DFT results

According to binary-encounter-Bethe (BEB) theory on Hartree-Fock orbitals with an ωB97M-V threshold, gaseous Ta(NtBu)Br3 (name: tribromo(tert-butylimido)tantalum) (remark: not checked against measurements; Hartree-Fock's electronic state may differ from DFT's) has a peak total electron-impact ionization cross section of 27.3 Å² and an electron energy at the peak of the ionization cross section of 70 eV.
At the binary-encounter-Bethe (BEB) theory on Hartree-Fock orbitals with an ωB97M-V threshold level, gaseous ZrO (name: zirconium monoxide) (remark: not checked against measurements; its ionization threshold is unsure; Hartree-Fock's electronic state may differ from DFT's; a ground state's spin is unsure; spin-contaminated) shows a peak total electron-impact ionization cross section of 7.35 Å² and an electron energy at the peak of the ionization cross section of 59 eV.